DFT results

According to r2SCAN, orthorhombic Ga2AlSb3 [No. 20] has a lattice constant a of 6.148 Å, a lattice constant b of 18.45 Å, a lattice constant c of 6.149 Å, a density of 5.065 g/cm³ and a mean distance to the nearest neighbour of 2.659 Å.

According to r2SCAN, rhombohedral TlHF2 [No. 166] has a lattice constant a of 4.281 Å, a lattice constant c of 14.67 Å, a density of 5.205 g/cm³, a mean distance to the nearest neighbour of 1.552 Å, a shortest distance from Tl to its first shell of neighbours of 2.797 Å and a longest distance from Tl to its first shell of neighbours of 2.797 Å.

According to HSE06, trigonal BeZn2Te3 [No. 156] (pressurized to 2 GPa) has a lattice constant a of 4.172 Å, a lattice constant c of 10.27 Å, a density of 5.603 g/cm³, a mean distance to the nearest neighbour of 2.518 Å, a shortest distance from Te to its first shell of neighbours of 2.409 Å and a longest distance from Te to its first shell of neighbours of 2.620 Å.

At the HSE06 level, orthorhombic Y2S2Se [No. 71] shows a lattice constant a of 4.029 Å, a lattice constant b of 5.365 Å, a lattice constant c of 12.78 Å, a density of 3.859 g/cm³, a mean distance to the nearest neighbour of 2.746 Å and a mean distance from Se to its 4 nearest neighbours of 2.871 Å.

According to r2SCAN, La6Sb3Se2S [C2/m] (+1.5% uniaxial strain along [010]) has a lattice constant a of 14.11 Å, a lattice constant b of 6.424 Å, a lattice constant c of 8.923 Å, a density of 6.007 g/cm³, a mean distance to the nearest neighbour of 3.129 Å and a shortest distance from La to its first shell of neighbours of 3.086 Å.

At the HSE06 level, monoclinic Zn4SSeTe2 [No. 8] (uniaxially strained by +3% along [010]) shows a lattice constant a of 13.71 Å, a lattice constant b of 4.270 Å, a lattice constant c of 7.102 Å, a density of 5.109 g/cm³, a mean distance to the nearest neighbour of 2.466 Å and a shortest distance from Te to its first shell of neighbours of 2.595 Å.

At the HSE06 level, Fr4Na4Te3Se [I4mm] (+1% uniaxial strain along [110]) shows a lattice constant a of 7.522 Å, a lattice constant c of 17.14 Å, a density of 4.951 g/cm³, a mean distance to the nearest neighbour of 3.350 Å, a shortest distance from Te to its first shell of neighbours of 3.156 Å and a longest distance from Te to its first shell of neighbours of 3.206 Å.

At the r2SCAN level, trigonal MgTlBiCl6 [No. 149] shows a lattice constant a of 6.830 Å, a lattice constant c of 6.941 Å, a density of 3.851 g/cm³, a mean distance to the nearest neighbour of 2.622 Å, a shortest distance from Bi to its first shell of neighbours of 2.724 Å and a longest distance from Bi to its first shell of neighbours of 2.724 Å.

According to r2SCAN, WNi8 [I4/mmm] has a lattice constant a of 7.461 Å, a lattice constant c of 3.535 Å, a density of 11.03 g/cm³ and a mean distance to the nearest neighbour of 2.480 Å.

According to PBEsol, monoclinic SrZn2InSi [No. 5] has a lattice constant a of 6.085 Å, a lattice constant b of 11.14 Å, a lattice constant c of 4.278 Å, a density of 5.806 g/cm³, a mean distance to the nearest neighbour of 2.674 Å and a mean distance from In to its 4 nearest neighbours of 2.671 Å.

At the r2SCAN level, monoclinic CuScO2 [No. 12] shows a lattice constant a of 5.584 Å, a lattice constant b of 3.224 Å, a lattice constant c of 5.996 Å, a density of 4.547 g/cm³, a mean distance to the nearest neighbour of 1.902 Å and a mean distance from Sc to its 6 nearest neighbours of 2.123 Å.

According to r²SCAN+rVV10, Pb3CdSSe3 [Imm2] (-0.5% biaxial strain in the (001) plane) has a lattice constant a of 4.082 Å, a lattice constant b of 8.507 Å, a lattice constant c of 12.29 Å, a density of 7.803 g/cm³, a mean distance to the nearest neighbour of 2.774 Å and a shortest distance from Pb to its first shell of neighbours of 2.693 Å.